{"formula": "CaMnIn₅", "sg": "P4/mmm", "xc": "PBEsol+DMFT", "largest persistent d-electron local moment in the paramagnet [μB]": 3.241, "largest instantaneous d-shell magnetic moment [μB]": 3.436}
{"formula": "Co", "sg": "P6/mmm", "case": "(0001) surface plane, 11.2-Å-thick slab", "xc": "PBEsol+DMFT", "largest persistent d-electron local moment in the paramagnet [μB]": 1.110, "largest instantaneous d-shell magnetic moment [μB]": 1.699, "ratio of the quasiparticle effective mass to the band mass": 2.501}
{"formula": "Mn₄GaAl", "sg": "Cmmm", "xc": "PBEsol+DMFT", "largest persistent d-electron local moment in the paramagnet [μB]": 0.422, "largest instantaneous d-shell magnetic moment [μB]": 2.039, "ratio of the quasiparticle effective mass to the band mass": 1.540}
{"formula": "Ti2Pt2S3Se5", "sg": "Pm", "case": "Cl substituting for S (site 3 of 3), 16.7% Cl", "xc": "PBEsol+DMFT", "largest persistent d-electron local moment in the paramagnet [μB]": 0.130, "largest instantaneous d-shell magnetic moment [μB]": 1.478}
{"formula": "NiAuSnSb", "sg": "P3m1", "xc": "PBEsol+DMFT", "largest persistent d-electron local moment in the paramagnet [μB]": 0.046, "largest instantaneous d-shell magnetic moment [μB]": 0.949}
{"formula": "IrO₂", "sg": "P4₂/mnm", "case": "substitutional niobium impurity at the iridium site (NbIr), substituted fraction x = 1/8", "xc": "PBEsol+DMFT", "largest persistent d-electron local moment in the paramagnet [μB]": 0.000, "largest instantaneous d-shell magnetic moment [μB]": 1.361}
{"formula": "MgCr₆P₄", "sg": "P-6m2", "case": "neutral phosphorus vacancy (VP) (9-fold site), 33 atoms/cell", "xc": "PBEsol+DMFT", "largest persistent d-electron local moment in the paramagnet [μB]": 0.946, "largest instantaneous d-shell magnetic moment [μB]": 2.150}
{"formula": "CoNi₂Zn", "sg": "P4/mmm", "xc": "PBEsol+DMFT", "largest persistent d-electron local moment in the paramagnet [μB]": 1.189, "largest instantaneous d-shell magnetic moment [μB]": 1.715, "ratio of the quasiparticle effective mass to the band mass": 2.674}
{"formula": "Ba₂RuAlO₆", "sg": "Fm-3m", "case": "neutral barium vacancy (VBa), 30 atoms/cell", "xc": "PBEsol+DMFT", "remark": "not the ground state", "largest persistent d-electron local moment in the paramagnet [μB]": 2.185, "largest instantaneous d-shell magnetic moment [μB]": 2.553}
{"formula": "Ti₂CrIr", "sg": "P4/mmm", "case": "substitutional manganese impurity at the chromium site (MnCr), 25% Mn substitution", "xc": "PBEsol+DMFT", "largest persistent d-electron local moment in the paramagnet [μB]": 0.569, "largest instantaneous d-shell magnetic moment [μB]": 2.051}
{"formula": "Mg2RuIn", "sg": "P63/mmc", "xc": "PBEsol+DMFT", "largest persistent d-electron local moment in the paramagnet [μB]": 0.085, "largest instantaneous d-shell magnetic moment [μB]": 1.341, "ratio of the quasiparticle effective mass to the band mass": 1.131}
{"formula": "Heusler MnCo₂Sn", "case": "substitutional germanium impurity at the cobalt site (GeCo), 12.5% Ge substitution", "xc": "PBEsol+DMFT", "largest persistent d-electron local moment in the paramagnet [μB]": 3.460, "largest instantaneous d-shell magnetic moment [μB]": 3.623}
{"formula": "Li₂PdBr₆", "sg": "P-31m", "case": "neutral bromine-on-lithium antisite defect (BrLi), 27 atoms/cell", "xc": "PBEsol+DMFT", "largest persistent d-electron local moment in the paramagnet [μB]": 0.068, "largest instantaneous d-shell magnetic moment [μB]": 0.980}
{"formula": "Cr₂ZrS₄", "sg": "C2/m", "case": "(001) surface plane, 16.2-Å-thick slab", "xc": "PBEsol+DMFT", "largest persistent d-electron local moment in the paramagnet [μB]": 3.447, "largest instantaneous d-shell magnetic moment [μB]": 3.646}
{"formula": "Na₂MnSnSe₄", "sg": "I-4", "case": "substitutional gallium impurity at the tin site (GaSn), substituted fraction x = 1/4", "xc": "PBEsol+DMFT", "largest persistent d-electron local moment in the paramagnet [μB]": 4.664, "largest instantaneous d-shell magnetic moment [μB]": 4.701}
{"formula": "alpha-Sr2VO4", "sg": "I4/mmm", "case": "Al substituting for V, 1 in 5", "xc": "PBEsol+DMFT", "largest persistent d-electron local moment in the paramagnet [μB]": 0.563, "largest instantaneous d-shell magnetic moment [μB]": 1.520}